Calculated properties

GaMg₂AgS₄ (space group Pmn2₁); G0W0 with spin-orbit coupling; theoretical bandgap: 3.9 eV
CoZrGe (space group Pnma); r²SCAN; formation energy E_f of the most favorable swap defect between two different elements: 2.53 eV